Calculated properties

formula, space group, case, method, remark, result
titanium disilicide, "Cmcm, #63", "vacancy-mediated Zr diffusion, Ti-site substitution plus Ti vacancy, a < c < b cell convention", PBEsol on r2SCAN geometries, not checked against measurements; an upper bound; activation energies built on it missed their lab check, "migration energy along [001] 5.72 eV; upper estimate of the hopping barrier for two-dimensional migration within the (010) plane 6.36 eV; upper limit on the migration energy for diffusion in all three dimensions 7.41 eV; peak energy of the highest impurity–vacancy exchange step, measured from the most strongly bound impurity–vacancy pair 4.18 eV"
cubic yttrium oxide, "Ia-3, #206", "migration of the Pd interstitial, path: the lowest for long-range travel, charge +2", r²SCAN, a change of spin could lower the barrier; not checked against measurements, diffusion energy barrier 1.89 eV; migration volume (positive if pressure raises the barrier) 3.8 Å³
dinickel silicide, "Pnma, #62", "vacancy-mediated Sn diffusion, substitutional on the Ni site, paired with a Ni vacancy, b < a < c setting", RPBE on r2SCAN geometries, not checked against measurements; an upper bound; activation energies built on it missed their lab check, "migration energy along [010] 1.19 eV; upper estimate of the hopping barrier for two-dimensional migration within the (001) plane 1.30 eV; upper limit on the migration energy for diffusion in all three dimensions 1.34 eV; peak energy of the highest impurity–vacancy exchange step, measured from the most strongly bound impurity–vacancy pair 0.85 eV"
ditungsten carbide, "P-31m, #162", "vacancy-mediated Rh diffusion, on the W sublattice, in a pair with one W vacancy", optB86b-vdW on r2SCAN geometries, not checked against measurements; activation energies built on it missed their lab check, "migration energy along [001] 2.92 eV; upper limit on the migration energy for diffusion in all three dimensions 3.21 eV; peak energy of the highest impurity–vacancy exchange step, measured from the most strongly bound impurity–vacancy pair 1.88 eV"
diffusion of the interstitial C along the coincidence interface of Si-terminated CoSi2(111) with N-terminated WC-type TaN(0001), -, "7:12 coincidence cell, rotation angle 10.9°, TaN strained by -2.2% and -2.2%", GGA-PBEsol, the same calculation in r2SCAN missed its lab check; an idealized interface; a lower structure may exist; the clean interface may be only metastable, migration barrier along [-101] 2.98 eV; migration barrier along [1-21] 2.98 eV
diffusion of the pair of substitutional Cl and a vacancy on N sites along the Σ7 (21-30) twin boundary in WC-type TaN, -, -, GGA-PBEsol, not checked against measurements, migration barrier along [0001] 3.71 eV; migration barrier along [4-510] 6.09 eV
niobium disilicide, "P6222, #180", migration of the Ir interstitial, PBEsol on r2SCAN geometries, not checked against measurements, "migration energy along [100] 1.79 eV; migration energy for three-dimensional diffusion 2.22 eV; transition-state solution energy of Ir, highest saddle, vs. elemental bulk Ir 4.21 eV"
Ta4N5, I4/m, Ca migration by the interstitial mechanism, PBEsol on r2SCAN geometries, not checked against measurements, "migration energy for three-dimensional diffusion 5.67 eV; transition-state solution energy of Ca, highest saddle, vs. elemental bulk Ca 5.66 eV"
NbB2, P6/mmm, "W migration by the vacancy mechanism, on Nb's site, paired with a vacancy of Nb", HSE06 on r2SCAN geometries, not checked against measurements; a hybrid on so coarse a k-mesh is unreliable in a metal; activation energies built on it missed their lab check, Em in the (001) plane 5.77 eV
iridium monosilicide, "Pnma, #62", "vacancy-mediated Be diffusion, substitutional on the Si site, paired with a Si vacancy, b < a < c setting", PBEsol on r2SCAN geometries, not checked against measurements; activation energies built on it missed their lab check, "migration energy along [010] 0.81 eV; upper limit on the migration energy for diffusion in all three dimensions 1.53 eV; peak energy of the highest impurity–vacancy exchange step, measured from the most strongly bound impurity–vacancy pair 0.77 eV"
MoP, P-6m2, "Si migration by the vacancy mechanism, on Mo's site, paired with a vacancy of Mo", RPBE on r2SCAN geometries, not checked against measurements; a structure wasn't relaxed in its final electronic state; activation energies built on it missed their lab check, "Em in the (001) plane 3.37 eV; upper limit on the migration energy for diffusion in all three dimensions 4.23 eV; peak energy of the highest impurity–vacancy exchange step, measured from the most strongly bound impurity–vacancy pair 3.37 eV"
ditantalum nitride, "P-31m, #162", migration of the Pt interstitial, PBEsol on r2SCAN geometries, not checked against measurements, "Em in the (001) plane 1.79 eV; upper limit on the migration energy for diffusion in all three dimensions 3.42 eV; transition-state solution energy of Pt, highest saddle, vs. elemental bulk Pt 7.50 eV"
cubic scandium oxide, -, "Sc-vacancy-assisted migration of Sc-site Fe, path: the lowest for long-range travel, charge -3", GGA-PBEsol, not checked against measurements, diffusion energy barrier 2.25 eV
hafnium nitride, "Fm-3m, #225", "vacancy-mediated Ir diffusion, on the N sublattice, in a pair with one N vacancy", optB86b-vdW on r2SCAN geometries, not checked against measurements; activation energies built on it missed their lab check, "migration energy for three-dimensional diffusion 3.31 eV; peak energy of the highest impurity–vacancy exchange step, measured from the most strongly bound impurity–vacancy pair 2.84 eV"
AlMo3, "Pm-3n, #223", "vacancy-mediated Y diffusion, on the Mo sublattice, in a pair with one Mo vacancy", RPBE on r2SCAN geometries, not checked against measurements; activation energies built on it missed their lab check, "migration energy along [010] 4.38 eV; upper limit on the migration energy for diffusion in all three dimensions 4.48 eV; peak energy of the highest impurity–vacancy exchange step, measured from the most strongly bound impurity–vacancy pair 4.38 eV"
iridium oxide, "P42/mnm, #136", "vacancy-mediated Fe diffusion, on the Ir sublattice, in a pair with one Ir vacancy", r²SCAN, not checked against measurements; a saddle isn't fully relaxed; a lower path may be missing; activation energies built on it missed their lab check, "migration energy for three-dimensional diffusion 4.91 eV; peak energy of the highest impurity–vacancy exchange step, measured from the most strongly bound impurity–vacancy pair 2.45 eV"